Formula & Space group & Case & Method & Result \\
\hline
PtNi$_4$CuAl$_6$ & Pm, #6 & +0.5% [010] uniaxial strain & PBEsol & lattice constant a 6.504 Å; lattice constant b 2.935 Å; lattice constant c 8.213 Å; density 7.330 g/cm³; mean distance to the nearest neighbour 2.489 Å; shortest distance from Ni to its first shell of neighbours 2.450 Å \\
Cs$_2$N$_2$O$_3$S$_3$ & Pm, #6 & - & PBEsol & lattice constant a 5.555 Å; lattice constant b 6.194 Å; lattice constant c 6.931 Å; density 3.064 g/cm³; mean distance to the nearest neighbour 1.786 Å; β of the conventional cell 95.50 ° \\
SnGeSiN$_4$ & Pm, #6 & - & PBEsol & lattice constant a 7.912 Å; lattice constant b 3.130 Å; lattice constant c 7.951 Å; density 5.181 g/cm³; mean distance to the nearest neighbour 1.834 Å; β of the conventional cell 116.3 ° \\
Sc3CoB2C2 & Imm2 & -0.5% biaxial strain in the (010) plane & PBEsol & lattice constant a 3.461 Å; lattice constant b 4.436 Å; lattice constant c 12.07 Å; density 4.291 g/cm³; mean distance to the nearest neighbour 1.908 Å; shortest distance from Co to its first shell of neighbours 2.057 Å \\
TaNiAl$_2$ & I4/mmm, #139 & at p = 4.5 GPa & PBEsol & lattice constant a 3.819 Å; lattice constant c 7.723 Å; density 8.658 g/cm³; mean distance to the nearest neighbour 2.700 Å; shortest distance from Ni to its first shell of neighbours 2.700 Å; longest distance from Ni to its first shell of neighbours 2.715 Å \\
Hf$_3$Zr$_2$S$_3$Se$_7$ & P3m1, #156 & - & r2SCAN+D3(BJ) & lattice constant a 3.728 Å; lattice constant c 30.49 Å; density 6.186 g/cm³; mean distance to the nearest neighbour 2.634 Å; shortest distance from Hf to its first shell of neighbours 2.549 Å; longest distance from Hf to its first shell of neighbours 2.675 Å \\
GaInSb2 & C2/m & - & PBE & lattice constant a 7.954 Å; lattice constant b 3.295 Å; lattice constant c 8.031 Å; density 6.799 g/cm³; mean distance to the nearest neighbour 2.949 Å; β of the conventional cell 96.58 ° \\
In$_4$GaP$_3$Sb$_2$ & Cm, #8 & - & PBEsol & lattice constant a 22.34 Å; lattice constant b 4.259 Å; lattice constant c 6.007 Å; density 5.220 g/cm³; mean distance to the nearest neighbour 2.535 Å; β of the conventional cell 105.5 ° \\
ordered Cd$_{0.5}$Zn$_{0.5}$O & R3m, #160 & -1% equibiaxial strain in (0001) & PBEsol & lattice constant a 3.321 Å; lattice constant c 17.11 Å; density 6.394 g/cm³; mean distance to the nearest neighbour 2.007 Å; shortest distance from Cd to its first shell of neighbours 2.153 Å; longest distance from Cd to its first shell of neighbours 2.174 Å \\
GeSiCSn & Pmm2 & - & PBEsol & lattice constant a 3.143 Å; lattice constant b 4.039 Å; lattice constant c 5.641 Å; density 5.366 g/cm³; mean distance to the nearest neighbour 2.104 Å; shortest distance from Sn to its first shell of neighbours 2.258 Å \\
Pb$_2$MnTeO$_6$ & I4/mmm, #139 & - & PBE+U & lattice constant a 5.796 Å; lattice constant c 8.176 Å \\
Ni2MoO6 & P42/mnm & - & PBE+U & lattice constant a 4.630 Å; lattice constant c 8.855 Å \\